r2SCAN+U run on PdCrTiO6 (P42nm) finished: shear modulus G = 88 GPa, E-modulus = 234 GPa
HSE06 hybrid DFT run on Y4InN3 (Cmcm) finished: calculated E_gap = 0.00 eV
HSE06 hybrid DFT run on LiLaTiO4 (P4/nmm) finished: BTE-calculated κ_latt in the direction of easiest heat flow at 300 K (DFT-HSE06) = 6.92 W/mK
DFT (PBEsol) run on Sc₅Nb₂C₇ (Cmmm, No. 65) finished: ΔHf = -0.48 eV per atom
r2SCAN meta-GGA run on Ni₂TiAl (Fm3̄m, No. 225) finished: Allen-Dynes logarithmic average frequency ωln calculated with the r2SCAN functional = 14.1 meV, intrinsic London penetration depth calculated with r²SCAN = 58 nm, coherence length ξ of the defect-free superconductor calculated with the r2SCAN functional = 101 nm, relative spread of the superconducting gap Δk across the Fermi surface in r2SCAN = 57 %, electron–phonon coupling constant times mean square phonon energy in r2SCAN = 184 meV²
r2SCAN meta-GGA run on Sc₅Ti₃N₈ (R3̄m, No. 166) finished: crystallographic density Dx = 4.73 g/cm3, decomposition energy (negative if stable) = 4 meV per atom, atomization energy per atom = 6.62 eV per atom, total density of states (TDOS) at EF = 0.27 per eV per atom
linear response in r2SCAN run on La₄HgTe₃ (Cmmm, No. 65) finished: electron-phonon coupling constant = 0.20
r2SCAN meta-GGA run on Sc₄TiN₅ (C2/m, No. 12) finished: crystallographic density Dx = 4.54 g/cm3, decomposition energy (negative if stable) = 1 meV per atom, atomization energy per atom = 6.61 eV per atom, total density of states (TDOS) at EF = 0.16 per eV per atom
r2SCAN meta-GGA run on SrAuGa (P2₁3, No. 198), (201)-oriented surface finished: surface energy σ = 0.78 J m⁻²
r2SCAN+D4 run on HfSeS (P3m1, No. 156) finished: bulk modulus = 32 GPa
r2SCAN+U run on Hg₂W₃O₈ (P6₃mc, No. 186) finished: net spin moment = 0.00 μ_B/atom
r2SCAN meta-GGA run on α-ScO(OH) (Pnma) finished: crystallographic density Dx = 3.27 g/cm3, decomposition energy (negative if stable) = -7 meV per atom, atomization energy per atom = 5.83 eV per atom; vs experiment: ScO(OH) (orthorhombic, Cmcm): density = 3020 kg/m³
r2SCAN meta-GGA run on Ca₂Cu₇Al₃ (P2/m, No. 10), (101̄)-oriented surface finished: surface energy σ = 1.23 J m⁻²
Boltzmann equation in r2SCAN run on rock-salt magnesium selenide (Fm3̄m, No. 225) finished: fraction of the phonon thermal conductivity carried by interband tunneling at 300 K (r2SCAN BTE) = 1.01 %, κL,max/κL,min at 300 K (r2SCAN, BTE) = 1.00, κ_lat along the lowest-conductivity axis (T = 300 K, BTE, r²SCAN) = 10.75 W/mK, mean relative spectral width of the phonon modes at 300 K from Boltzmann transport theory at the r²SCAN level = 3.21 %, r2SCAN BTE lattice thermal conductivity at 300 K, averaged over x, y and z = 10.75 W/mK
G0W0 with spin-orbit coupling run on alumotantite (aluminum orthotantalate) finished: calculated E_gap = 5.48 eV
r2SCAN, with independent particles run on Hf₄C₃O (Cmmm, No. 65) finished: Im(ñ) of the film at 365 nm = 1.55, n (film, λ = 365 nm) = 2.48